Computed values

Task: estimate the HSE06+D3(BJ) result for V_W near the a-HfO2/1L-WS2 interface (3.1 Å into the monolayer WS2 from interface 2, at a site bonded to 6 S) (remark: one site in one model; a metastable level; the carrier is trapped on other atoms nearby; this method missed its lab check).
Answer: ε(0/-1) − E_VBM (monolayer WS2) 0.69 eV, (0/-1) defect level below E_C of 1L WS2 1.38 eV, 0/-1 CTL referenced to the VBM of amorphous HfO2 2.05 eV and E_CBM(a-HfO2) − ε(0/-1) 3.51 eV